ωB97M-V/SMD//B3LYP-D4 gives the aqueous cleavage of the Si-F bond of Si(OSiH3)3-F (a cluster model of fluorinated SiO2) by OH⁻ (explicit solvation by 3 further H2O, 1 mol dm⁻³ etchant, by an associative mechanism) (remark: this method missed its lab check; rough, as its top isn't a saddle) a gas-phase electronic contribution to the activation free energy at 25 °C of -108.3 kJ/mol, a ΔΔG‡_solv (continuum model, 25 °C) of 66.2 kJ/mol, a ΔZPE term of the free-energy barrier ΔG‡ at 25 °C of 15.6 kJ/mol, a thermal enthalpy correction to ΔG‡ (excluding ZPE) at 25 °C of -5.8 kJ/mol and an entropic contribution (−TΔS‡) to the Gibbs free energy of activation at 25 °C of 71.7 kJ/mol.